1. Pt4S3Se4Te [P3m1]: DFT (r2SCAN) electronic DOS in a window of about ±0.4 eV centered on the Fermi energy 0.518 states/eV per atom
2. NiPtAg2Cu4 [P4/mmm], 1 + 1 superlattice: DFT (r2SCAN) electronic DOS in a window of about ±0.4 eV centered on the Fermi energy 0.376 states/eV per atom
3. HfScN2 [P4/mmm], 1 + 1 superlattice: DFT (LDA) electronic DOS in a window of about ±0.4 eV centered on the Fermi energy 0.206 states/eV per atom
4. Nb2MoWS2Se6 [Pmm2], (1,1) superlattice: rVV10 electronic DOS in a window of about ±0.4 eV centered on the Fermi energy 0.468 states/eV per atom
5. Au3CuSb4 [P2/m]: PBE+D3(BJ) electronic DOS in a window of about ±0.4 eV centered on the Fermi energy 0.421 states/eV per atom
6. SnPb [P4/mmm], (3,3) superlattice: DFT-PBE (remark: doubtful) electronic DOS in a window of about ±0.4 eV centered on the Fermi energy 0.534 states/eV per atom
7. ordered WSi0.5Ge0.5 [Pmm2]: PW91 electronic DOS in a window of about ±0.4 eV centered on the Fermi energy 0.366 states/eV per atom
8. TaNbMo2As4 [Pm], (1,1) superlattice: DFT-PBE electronic DOS in a window of about ±0.4 eV centered on the Fermi energy 0.561 states/eV per atom